{"compound": "ScPt2In", "space_group": "Fm-3m", "system": "temperature: 300", "method": "PET-MAD, anharmonic (SCPH), at 300 K, on a structure that the potential relaxed and DFT didn't", "SCPH atomic volume at room temperature using a machine learning interatomic potential [Å3/atom]": 17.77}
{"compound": "Sc3InO6", "space_group": "Pcca", "method": "DFT (r2SCAN)", "net magnetization [μB per atom]": 0.00}
{"compound": "Sc5Pt2Au3Sn3Sb2", "space_group": "Imm2", "system": "temperature: 300, bands: hse06, carriers: holes, doping: 19", "method": "phonons at Γ and the response to a field (r²SCAN)", "AMSET input static dielectric constant ε0": 19.8, "polar phonon effective energy ħω_eff [meV]": 23}
{"compound": "Tl2SrTe2", "space_group": "P4/nmm", "method": "hybrid DFT (HSE06)", "calculated lowest direct bandgap [eV]": 0.85, "bandgap calculated with spin–orbit coupling (SOC) [eV]": 0.24}
{"compound": "TiV2O7", "space_group": "C2/c", "method": "r²SCAN+U", "ρ_calc [g/cm^3]": 4.21, "E_hull (compound itself excluded from the hull) [meV atom⁻¹]": 55}
{"compound": "SnSiO4", "space_group": "I41/amd", "method": "hybrid DFT (HSE06)", "calculated energy band gap [eV]": 4.25}
{"compound": "Mo7Si", "space_group": "Pm-3", "method": "isotropic Eliashberg theory in PBEsol", "superconducting transition temperature from isotropic Eliashberg theory [K]": 10.1}
{"compound": "SnGe3O8", "space_group": "Immm", "system": "(001) surface plane", "method": "DFT (r2SCAN)", "γ_surf [J/m^2]": 1.13}